First-principles data

We ran ωB97M-V//ωB97X-D3(BJ) on the gas-phase dissociative electron attachment e⁻ + Cu(OMe) → Cu⁻ + OCH3 (remark: not checked against measurements) and found that its thermochemical threshold energy at 0 K is 1.37 eV. When the conversion of Ni(CH3C(O)CHC(CH2)O)(acac)* to Ni(acac)* plus CH3C(O)CHC(CH2)O* on a NiSi(111) slab with a mixed Ni/Si top layer (acac: acetylacetonate) is calculated with harmonic transition-state theory on optB88-vdW//rev-vdW-DF2 (remark: the same calculation in rev-vdW-DF2 missed its lab check on barriers; close to its periodic image, so may depend on the cell's size; the surface itself rearranges; the barrier may be too low, as DFT didn't follow the whole path), the log10 of the forward rate constant in s⁻¹ (200 °C) is 5.9, the log10 of the forward rate constant in s⁻¹ (300 °C) is 7.1 and the log10 of the forward rate constant in s⁻¹ (400 °C) is 7.9. When F2 adsorbed on Si(100)-(2×1), with one F on each dimer atom (coverage 0.85 per nm², reacted: split into 2 × F (on Si), 1 F-F bond opened) is calculated with r²SCAN+rVV10 (remark: not checked against measurements; other products may be lower), the reactive adsorption energy from the gas (negative if exothermic) is -8.54 eV. When the reaction [C5H6O2]H* + Ru(dmpd)2 → [C5H6O2]Ru(dmpd)* + Hdmpd (Ru(dmpd)2 = bis(2,4-dimethylpentadienyl)ruthenium) at a full inhibitor layer of acetylacetone (enol) (bound by Hacac → C5H7O2* + ½ H2; 2.5 per nm²) on clean Ru(0001) (supercell area 1.57 nm², p_gas = 10 Pa) is calculated with transition-state theory on optB88-vdW//r²SCAN+rVV10 (remark: not checked against measurements; with estimated vibrations), the log10 of the rate constant of the reaction from the adsorbed state in s⁻¹ (250 °C) is -3.0. When water-induced Si–H bond rupture in Si(GeH3)F2–H, a cluster model for SiGe, in aqueous solution (associative pathway in pure water, 3 extra explicit H2O) is calculated with DLPNO-CCSD(T)/CBS//B3LYP-D4 plus ωB97M-V/SMD solvation (remark: this method missed its lab check; the change with temperature is unreliable), the log10 of the Eyring rate per bond in s⁻¹ (80 °C, in pure water) is 0.3 and the log10 of the Eyring rate per bond in s⁻¹ (160 °C, in pure water) is 1.2. When the gas-phase ion-pair formation e⁻ + MoO2Cl(OMe) → MoO2(OMe)⁺ + Cl⁻ + e⁻ is calculated with B2GP-PLYP-D3(BJ)//ωB97X-D3(BJ) (remark: not checked against measurements), the thermochemical threshold energy at 0 K is 9.23 eV. When a surface Zn atom (bonded to 4 O, and to O of the adsorbate; 2.5 Å below the adsorbate-free surface's top heavy atom) beside reacted CO2 (turned into CHO3 (with OH from the slab, on In and Zn)) on amorphous InGaZnO4 with 6.9 OH groups/nm² (surface coverage 0.86 nm⁻²) is calculated with r²SCAN ΔSCF on r²SCAN+rVV10 geometries (remark: its lab check passed, but had no case like this; one small patch, and a learned potential made the glass; the surface is metastable, as it has a lower form; its calibration, in a metal, may not carry over; other products may be lower), the core-level Zn 2p3/2 binding energy (from the vacuum level of the adsorbate-free surface, calibrated to one measured line) is 1026.00 eV. When the dissociation of adsorbed OSiO into adsorbed SiO and O on Rh(211) is calculated with harmonic transition-state theory on r²SCAN+rVV10//rev-vdW-DF2 (remark: the same calculation in rev-vdW-DF2 missed its lab check on barriers; the slab's lower magnetic state isn't used), the log10 of the forward rate constant in s⁻¹ (200 °C) is -3.7, the log10 of the forward rate constant in s⁻¹ (300 °C) is -0.8, the log10 of the forward rate constant in s⁻¹ (400 °C) is 1.3 and the log10 of the backward rate constant in s⁻¹ (300 °C, per site at unit coverages) is 2.3. When the reaction BuSH → SBu* + H* (by S-H scission; BuSH = butanethiol) on clean Cu(111) (lateral cell area: 0.88 nm²) is calculated with optB88-vdW//r²SCAN+rVV10 (remark: r2SCAN+rVV10 missed its lab check on barriers), the activation barrier (from the adsorbed state) is 0.56 eV and the transition-state energy (relative to the separated reactants) is -0.44 eV. When the reaction of [VOF3(HF)(H2O)] with HF in water to give [VF5(H2O)] and H2O is calculated with DLPNO-CCSD(T)/CBS//B3LYP-D4 plus ωB97M-V/SMD solvation with no outer waters (remark: not checked against measurements, and ωB97M-V/SMD's mean absolute error on binding constants is 8.1 log units; a large T1 diagnostic), the log10 of the equilibrium constant at 25 °C is -26.6. We ran r²SCAN on Al migration by the vacancy mechanism in TiTaN2 (space group I41/amd) (an ordered alloy, on N's site, paired with a vacancy of N) (remark: this method missed its lab check) and found that its activation energy of diffusion at a fixed vacancy concentration is 1.18 eV. We ran r²SCAN+SOC on B2 IrAl (remark: not checked against measurements) and found that its electron-phonon coupling constant λ is 0.0975, its transport electron-phonon coupling constant λ_tr is 0.0712 and its logarithmic average phonon energy ω_log is 16.2 meV. When splitting of chemisorbed CH2C into adsorbed CHC and a hydrogen adatom on Si-terminated NiSi2(111) is calculated with optB88-vdW//rev-vdW-DF2 (remark: not checked against measurements), the reaction energy (each species adsorbed separately) is 0.64 eV. When the P interstitial in monoclinic B4C (tetraboron carbide) (space group Cm) is calculated with DD-RSH-CAM (remark: a lower state may be missing; this method missed its lab check on levels), the emission width at 300 K (hole capture at charge -1) is 0.36 eV. We ran r²SCAN+rVV10//rev-vdW-DF2 on the dissociation of adsorbed Mo(OH)N into adsorbed MoON and H on Mo/N-terminated β-Mo2N(001) (remark: the same calculation in rev-vdW-DF2 missed its lab check) and found that its activation barrier from the adsorbed reactant is 1.33 eV. When the reaction SiH3Cl → SiH3* + Cl* on unpassivated, adsorbate-free p(2x2) Si0.5Ge0.5(100) with buckled surface dimers (supercell area 1.22 nm², p_gas = 10 Pa) is calculated with transition-state theory on optB88-vdW//r²SCAN+rVV10 (remark: r2SCAN+rVV10 missed its lab check on sticking probabilities; a lower path may exist; no saddle was found; one random arrangement of the alloy), the log10 of the forward rate per site in s⁻¹, ignoring the reverse reaction (250 °C) is 4.5.